| crystal | symmetry | functional | valence-band separation Ev1 − Ev2 [eV] |
|---|---|---|---|
| monoclinic Cs3AsO3S | P21/m | r2SCAN+rVV10 | 0.00 |
| HgHfGeO5 | C2/c | r2SCAN | 0.00 |
| orthorhombic Tl2Pd3P4O14 | Imma | r2SCAN | 0.00 |
| rhombohedral Ag3LaSe3 | R-3 | r2SCAN+rVV10 | 0.00 |
| cubic MgBa2PoO6 | Fm-3m | r2SCAN | 0.00 |
| trigonal Nb3TeI7 | P3m1 | r2SCAN+rVV10 | 0.00 |
| PbTmInCl6 | P-31c | r2SCAN+rVV10 | 0.00 |
| orthorhombic MgSrBaP2 | Cmc21 | r2SCAN+rVV10 | 0.00 |
| MgInSb | Pnma | r2SCAN+rVV10 | 0.06 |
| K2TlPaTe4 | P2/m | r2SCAN+rVV10 | 0.49 |
| cubic BiK2Rb | Fm-3m | r2SCAN+rVV10 | 0.00 |
| trigonal LaCs3Sb2O6 | P-3m1 | r2SCAN | 0.27 |
| orthorhombic AuCe4N4Br3 | Amm2 | r2SCAN | 0.30 |
| monoclinic PaSr2Tl3Se6 | C2/m | r2SCAN+rVV10 | 0.60 |
| Li2SnSe3 | Cc | r2SCAN+rVV10 | 0.14 |
| orthorhombic Tl3FrBr4 | Cmmm | r2SCAN+rVV10 | 0.33 |
| rhombohedral V2Nb2SrO11 | R-3m | r2SCAN | 0.09 |
| hexagonal RuMg2LiH7 | P63/mmc | r2SCAN | 0.00 |
| tetragonal SrK2I2Cl2 | I4/mmm | r2SCAN+rVV10 | 0.00 |
| Fr2CuAsCl6 | Fm-3m | r2SCAN+rVV10 | 0.37 |
| monoclinic NbAc2NaO6 | P21/c | r2SCAN | 0.00 |
| rhombohedral Cs2HI | R-3m | r2SCAN+rVV10 | 0.92 |
| tetragonal Ag2SrBaSe2F2 | P4mm | r2SCAN | 0.00 |
| Ga3O3N | Pm | r2SCAN | 0.31 |
| monoclinic IrSb2 | P21/c | r2SCAN | 0.47 |
| tetragonal Zn2GeSe4 | I-4 | r2SCAN | 0.00 |
| rhombohedral AgBa3SbO6 | R-3c | r2SCAN | 0.00 |
| orthorhombic SmAsTe | Pnma | r2SCAN+rVV10 | 0.00 |
| Na3Sc2InS6 | C2/m | r2SCAN | 0.00 |
| orthorhombic GeB4O7 | Pmn21 | r2SCAN | 0.11 |
| monoclinic C12H16Cs2N12O16Zn | C2/m | r2SCAN+rVV10 | 0.00 |
| trigonal LaCaTlBr6 | P-31c | r2SCAN+rVV10 | 0.37 |